DFT results

1. SiCl(CH3)3 + HI → SiClI(CH3)2 + CH4 TS (protolysis, gas phase), on the singlet potential energy surface: ωB97X-D3(BJ) forming H–C bond length 1.23 Å, Mayer bond order of the incipient H···C bond 0.51